monoclinic HfO2, vacancy–aluminum complex (V_O–Al_Hf), minimum-energy configuration at every charge state / HSE (remark: not checked against measurements) / transition level above valence band (+1/0) 4.29 eV / pressure coefficient of the transition level's height above the valence band (+1/0) 3 meV/GPa / pressure coefficient of the transition level's depth below the conduction band (+1/0) -3 meV/GPa
3C-CSi, nitrogen at an interstitial site (N_i), minimum-energy configuration at every charge state / DD-r2SCAN (remark: the spin is unsure; not checked against measurements) / transition level above valence band (+1/0) 1.18 eV / pressure coefficient of the transition level's height above the valence band (+1/0) 7 meV/GPa / pressure coefficient of the transition level's depth below the conduction band (+1/0) -8 meV/GPa